{"formula": "NiRu2", "sg": "C2/c, monoclinic", "xc": "DFT-PBEsol", "shear sound speed (polycrystalline) [km/s]": 3.454, "Debye temperature Θ_D from the average sound velocity [K]": 496.8}
{"formula": "Ca2MgPAs", "sg": "Cmc21", "xc": "DFT (r2SCAN)", "shear sound speed (polycrystalline) [km/s]": 3.450, "Debye temperature Θ_D from the average sound velocity [K]": 391.4}
{"formula": "Cd2CaCs2Te4", "sg": "C2/m, monoclinic", "xc": "DFT-PBEsol", "shear sound speed (polycrystalline) [km/s]": 1.530, "Debye temperature Θ_D from the average sound velocity [K]": 152.2}
{"formula": "Mg2Be3S4Se", "sg": "Imm2", "xc": "DFT-PBEsol", "shear sound speed (polycrystalline) [km/s]": 3.525, "Debye temperature Θ_D from the average sound velocity [K]": 449.8}
{"formula": "Y3CoZn2", "sg": "P4/mmm", "xc": "DFT-PBEsol", "shear sound speed (polycrystalline) [km/s]": 2.370, "Debye temperature Θ_D from the average sound velocity [K]": 287.8}
{"formula": "Ca2La4PdPt5", "sg": "I4/mmm", "xc": "PET-OMat-S (machine-learned potential)", "shear sound speed (polycrystalline) [km/s]": 1.505, "Debye temperature Θ_D from the average sound velocity [K]": 175.2}
{"formula": "In4NSb2As", "sg": "Pm, monoclinic", "xc": "SevenNet-l3i5 (machine-learned potential)", "shear sound speed (polycrystalline) [km/s]": 1.693, "Debye temperature Θ_D from the average sound velocity [K]": 184.7}
{"formula": "La2S2Se", "sg": "Immm, orthorhombic", "xc": "DFT (r2SCAN)", "shear sound speed (polycrystalline) [km/s]": 1.971, "Debye temperature Θ_D from the average sound velocity [K]": 205.1}
{"formula": "Zn3MgS2Te2", "sg": "Pm, monoclinic", "xc": "DFT-PBEsol", "shear sound speed (polycrystalline) [km/s]": 2.168, "Debye temperature Θ_D from the average sound velocity [K]": 250.1}
{"formula": "Ag2B2TeS2Se", "sg": "C2, monoclinic", "xc": "DFT-PBEsol", "shear sound speed (polycrystalline) [km/s]": 2.177, "Debye temperature Θ_D from the average sound velocity [K]": 278.5}
{"formula": "CdZn5S2Se4", "sg": "P1, triclinic", "xc": "DFT-PBEsol", "shear sound speed (polycrystalline) [km/s]": 2.311, "Debye temperature Θ_D from the average sound velocity [K]": 274.3}
{"formula": "La2YTl3S3TeSe2", "sg": "P1", "xc": "MACE-MPA-0 (machine-learned potential)", "shear sound speed (polycrystalline) [km/s]": 1.607, "Debye temperature Θ_D from the average sound velocity [K]": 169.2}